Computed values

alpha-gallium nitride, As_{N}-F_{N} complex, in its lowest form at each charge by HSE06 (remark: not checked against measurements) => relaxation volume in charge state 0 22.6 Å^3, strain derivative of the formation energy in charge state 0 under tensile biaxial strain in the (001) plane -352 meV/%, strain sensitivity of the defect formation energy under [100] uniaxial tensile stress, signed minimum over orientations (q = 0) -191 meV/%, highest slope of formation energy vs. tensile strain among defect orientations, uniaxial stress along [100], charge 0 -14 meV/%
β-Si3N4 (P63/m), Rh on Si's site, in its lowest form at each charge by r2SCAN (remark: not checked against measurements) => relaxation volume in charge state 0 6.4 Å^3
cubic yttrium oxide (Ia-3), Si_{Y}-v_{Y} complex, in the lowest form on its migration path by PBEsol (remark: a rival form or path lies close; not checked against measurements) => charge-state -2 relaxation volume, Fermi level pinned to the valence band edge 1.9 Å^3, relaxation volume at charge -2, Fermi level at the bottom of the conduction band -6.3 Å^3
wurtzite AlN (P63mc), Zr on Al's site next to a vacancy of Al, in its lowest form at each charge by r2SCAN (remark: not checked against measurements) => charge-state -1 relaxation volume, Fermi level pinned to the valence band edge 10.1 Å^3, relaxation volume at charge -1, Fermi level at the bottom of the conduction band 3.3 Å^3, strain derivative of the defect formation energy, dE_f/dε, for biaxial tension in the (001) plane, q = -1, EF at the VBM -476 meV/%, strain sensitivity of the defect formation energy under [100] uniaxial tensile stress, signed minimum over orientations (q = -1, Fermi level at VBM) -179 meV/%, maximum strain derivative of the defect formation energy over orientations, uniaxial tension along [100], charge state -1, Fermi level at the VBM -165 meV/%
corundum (alumina), Hg_{Al}, in its lowest form at each charge by DD-r2SCAN (remark: not checked against measurements) => charge-state +1 relaxation volume, Fermi level pinned to the valence band edge 11.4 Å^3, relaxation volume at charge +1, Fermi level at the bottom of the conduction band 19.4 Å^3
monoclinic zirconia, F_{O}-H_{i} complex, in its lowest form at each charge by r2SCAN (remark: the pair may not be bound; not checked against measurements) => charge-state +2 relaxation volume, Fermi level pinned to the valence band edge -0.7 Å^3, relaxation volume at charge +2, Fermi level at the bottom of the conduction band -0.5 Å^3, strain derivative of the defect formation energy, dE_f/dε, for biaxial tension in the (001) plane, q = +2, EF at the VBM -26 meV/%, formation energy strain slope, uniaxial tension ∥ [100], q = +2, EF − E_VBM = 0 58 meV/%
InGaZnO4 (P2/m), interstitial Cr, with its cations ordered, in the lowest form on its migration path by HSE06 (remark: depends on the cell's size; a rival form or path lies close; not checked against measurements) => charge-state +3 relaxation volume, Fermi level pinned to the valence band edge 31.1 Å^3, relaxation volume at charge +3, Fermi level at the bottom of the conduction band 42.1 Å^3
titanium monosilicide (Pnma), O bound to the Si vacancy, O next to 5 Ti by r2SCAN (remark: rough, from a coarse k-mesh) => defect relaxation volume -4.2 Å^3